Q: What does PBE+D3(BJ) give for a sheet of PtTe [R-3m] (1 layer)?
A: The cleavage energy is 1.02 J/m².

Q: What does LDA give for alpha-AgF$_{2}$ (remark: doubtful: it includes the strain energy of another functional's geometry)?
A: The energy of formation is -1.21 eV per atom.
Experimentally, it has a formation enthalpy of -360 kJ/mol (298 K).

Task: estimate the PBE result for the (001) facet of FeGa$_{3}$ intermetallic [P4$_{2}$/mnm] (t$_{film}$ = 13.2 Å) (remark: doubtful).
Answer: calculated band gap 0.00 eV

Q: What does PET-MAD-S 1.6+D3(BJ) (machine-learned potential) give for the (110) surface of chalcopyrite CuGaSe2 [I-42d] (5.9 Å film)?
A: The surface energy is 0.58 J/m².

Q: What does revPBE give for the (100) surface of beta-Ga2O3 [C2/m] (11.9 Å film)?
A: The calculated band gap is 2.32 eV.
In the lab, bulk Ga2O3 (β, C2/m) shows an optical gap of 4.7 eV (single crystal, (100) face, UV transmission).

Task: estimate the LDA result for TiNbN$_{2}$ (titanium niobium nitride) [P4/mmm].
Answer: density of states within about 0.4 eV of the Fermi level 0.451 states/eV per atom

Task: estimate the r2SCAN result for the (010) facet of NiAuSn$_{8}$ intermetallic [C222] (t$_{film}$ = 5.7 Å) (remark: doubtful: it includes the strain energy of another functional's geometry).
Answer: surface energy 0.33 J/m²

Task: estimate the HSE06 result for a neutral Al vacancy (site 1 of 4) in Al2SeS [R3m] (32-atom cell).
Answer: calculated gap between filled and empty levels 0.000 eV

Task: estimate the PBEsol result for hexagonal close-packed Al.
Answer: lattice constant a 2.840 Å and lattice constant c 4.675 Å

Task: estimate the MACE-MPA-0 (machine-learned potential) result for the (001) facet of CaMgH$_{4}$ (calcium magnesium hydride) [P2$_{1}$/m] (t$_{film}$ = 12.0 Å).
Answer: surface energy 0.22 J/m²

Q: What does PBEsol give for ReSb$_{4}$ (rhenium antimonide) [P-1]?
A: The lowest optical phonon at the zone centre (negative if imaginary) is 50.45 cm⁻¹.

Task: estimate the rev-vdW-DF2 result for a neutral Se vacancy (site 3 of 3) in ordered MoS$_{0.5}$Se$_{1.5}$ [P-1] (24 atoms per supercell).
Answer: calculated gap between filled and empty levels 0.186 eV

Q: What does HSEsol give for a sheet of Hf2Zr2S4Te3Se (remark: doubtful: the k-points may have missed a band edge, or a crossing of bands)?
A: The calculated band gap is 0.22 eV.

Q: What does HSE06@PBE give for an atomically thin sheet of TaNbMo$_{2}$O$_{11}$ (tantalum niobium molybdenum oxide) [R3m] (2-layer)?
A: The calculated smallest direct gap is 4.101 eV.

Task: estimate the PBE result for a (001) film of CoPd (about 9 Å thick ({311} on the underlying cubic axes)).
Answer: density of states within about 0.2 eV of the Fermi level 1.230 states/eV per atom, spin polarisation near the Fermi level -76.97 % and largest spin moment on one atom 2.006 μB

Q: What does PET-OMat-S (machine-learned potential) give for YAg$_{3}$AuIn intermetallic [R3m]?
A: The energy of formation is -0.33 eV per atom.